First-principles data

monoclinic Cl1 Cs1 F1 I1 (space group P21/m, #11)
functional: DFT (r2SCAN)
calculated energy band gap: 3.01 eV

tetragonal Al1 Br4 Li1 (space group I-4, #82)
functional: DFT (r2SCAN)
formation energy from the elements: -1.46 eV per atom

orthorhombic Cs1 Hg1 Se3 Y1 (space group Cmcm, #63)
functional: r²SCAN+rVV10
formation energy from the elements: -1.47 eV per atom

tetragonal La4 Sb8 Zn3 (space group P-4m2, #115)
functional: r²SCAN+rVV10
volumetric mass density: 7.01 g/cc
decomposition energy ΔE_d (compound minus competing phases): 31 meV per atom
cohesive energy (E_coh): 3.81 eV per atom
DOS at E_F: 0.23 per eV per atom

orthorhombic Ag1 Na1 Te1 (space group Pnma, #62)
functional: DFT (r2SCAN)
volumetric mass density: 5.67 g/cc
decomposition energy ΔE_d (compound minus competing phases): -29 meV per atom
cohesive energy (E_coh): 2.73 eV per atom

trigonal C2 K2 Ni1 (space group P-3m1, #164)
functional: r²SCAN+rVV10
volumetric mass density: 2.45 g/cc
decomposition energy ΔE_d (compound minus competing phases): 101 meV per atom
cohesive energy (E_coh): 4.35 eV per atom

Ni2BeZn (space group P4/mmm)
functional: DFT (r2SCAN)
cell volume per atom: 10.1 Å³/atom

cubic F1 La1 O1 (space group F-43m, #216), wavelength: 1064
functional: at 1064 nm, r²SCAN carried to HSE06's gap by Miller's rule
maximum phase-matched d_eff at 1064 nm: 0.00 pm/V
nonlinear optical figure of merit d²/n³ for phase matching at 1064 nm: 0.00 pm²/V²
powder d_eff (λ = 1064 nm): 4.38 pm/V
largest nonlinear optical coefficient d at 1064 nm with all waves polarised in the same direction: 5.99 pm/V

tetragonal Hf1 O1 Si1 (space group P4/nmm, #129)
functional: DFT (r2SCAN)
calculated energy band gap: 0.00 eV

monoclinic As1 H1 O2 (space group P21/c, #14)
functional: r²SCAN+D4
cell volume per atom: 12.2 Å³/atom

hexagonal Cs2NaGaF6
functional: DFT (r2SCAN)
high-frequency dielectric constant: 2.24

hexagonal As1 Ga1 S1 Si1 (space group P-6m2, #187)
functional: r²SCAN+rVV10
highest hole effective mass in any crystal direction: 1.76 m_e
energy separation between the highest and second-highest valence bands at the VBM k-point: 0.46 eV
smallest splitting between the lowest and next conduction bands near the conduction band minimum: 0.26 eV
smallest separation ΔE_min to the next band for near-edge hole states: 0.36 eV
average in-plane hole effective mass: 1.76 m_e

cubic Pa1 Tc2 Ti1 (space group Fm-3m, #225)
functional: PBEsol, at 300 K with vibrations
vibrationally corrected PBEsol equilibrium volume at 300 K: 17.03 Å³/atom

rhombohedral As12 Co3 Ru1 (space group R-3, #148)
functional: a learned potential, quasi-harmonic to first order, on a structure that the potential relaxed and DFT didn't
thermal expansion coefficient along the c axis at 300 K from a machine-learned potential: 7.5 10⁻⁶/K

tetragonal Cl2 O1 Pd2 (space group I41/amd, #141), (112) surface
functional: r²SCAN+rVV10
specific surface energy: 0.73 J/m²

trigonal Ba1 Cd2 Sb2 (space group P-3m1, #164)
functional: QSGW
calculated energy band gap: 0.66 eV

hexagonal Sb1 Zr1 (space group P63/mmc, #194)
functional: DFT (r2SCAN)
cell volume per atom: 25.6 Å³/atom

cubic Cu1 Li2 Sn1 (space group F-43m, #216)
functional: DFT (r2SCAN)
r2SCAN resistivity of a square wire of width 8 nm at 300 K: 19.5 uOhm cm

orthorhombic P2 Zn1 (space group Pna21, #33), carriers: holes, per-atom: 0.1
functional: DFT (r2SCAN)
r2SCAN T_c for p-type doping of 0.1 holes per atom: 18.4 K
T_c (anisotropic, r2SCAN, 0.1 holes/atom): 18.5 K
λ (r2SCAN, 0.1 holes/atom): 1.12
r2SCAN ω_ln for hole doping of 0.1 per atom: 18.6 meV

tetragonal Ca3 Cu2 N3 (space group I4/mmm, #139)
functional: DFT-PBEsol
logarithmic average phonon frequency ω_log: 30.9 meV
λ × mean-squared phonon energy: 240 meV²

orthorhombic Ge2 K1 N3 (space group Cmc21, #36)
functional: DFT (r2SCAN)
m_e*: 0.27 m_e

LiBr3·H2O (space group Cm)
functional: r²SCAN+rVV10
cell volume per atom: 20.7 Å³/atom

tetragonal Ba2 O4 Rh1 (space group I4/mmm, #139), wavelength: 633, thickness: 200
functional: PBEsol, from the optical spectrum
Drude plasma frequency: 2.96 eV

CsRbHfO3 (space group Cmcm)
functional: hybrid DFT (HSE06)
calculated energy band gap: 4.93 eV

orthorhombic Li3 S4 Sb1 (space group Pmn21, #31)
functional: r²SCAN+rVV10
volumetric mass density: 2.61 g/cc
decomposition energy ΔE_d (compound minus competing phases): -22 meV per atom
cohesive energy (E_coh): 3.48 eV per atom

tetragonal Ge2 Nb1 Sb2 Zr1 (space group P4mm, #99)
functional: DFT-PBEsol
minimum eigenvalue of the electron-phonon resistivity tensor ρ_e-ph at 300 K: 19.22 uOhm cm
maximum-to-minimum directional resistivity ratio: 4.83
Ziman resistivity ρ_e-ph at T = 77 K: 3.52 uOhm cm
phonon-limited temperature coefficient of resistivity α (300 K): 0.37 % per K
τ_Drude(300 K): 20.0 fs
plasma frequency (PBEsol): 3.06 eV

tetragonal Hg1 Na1 (space group I4/mmm, #139)
functional: DFT (r2SCAN)
ratio of the two largest principal plasma energies (smaller/larger): 1

cubic Cr3 Pt1 (space group Pm-3n, #223)
functional: time-dependent r²SCAN
TDDFT principal electron energy-loss peak position: 25.6 eV

cubic Au1 Ni3 Pb4 Zr4 (space group P-43m, #215)
functional: DFT (r2SCAN)
formation energy from the elements: -0.44 eV per atom

orthorhombic Cd1 Pt2 Sr2 (space group Immm, #71)
functional: DFT (r2SCAN)
spectrally averaged (700–1350 nm) volume-normalised absorption of a small nanosphere in water: 10.0 μm² per μm³
spectrally averaged (400–700 nm) volume-normalised absorption of a small nanosphere in water: 21.1 μm² per μm³

PtGeS (space group P21/m)
functional: DFT (r2SCAN)
total magnetic moment per atom: 0.00 μ_B/atom

monoclinic Br3 O1 W1 (space group C2/m, #12)
functional: hybrid DFT (HSE06)
calculated E_g (direct): 1.24 eV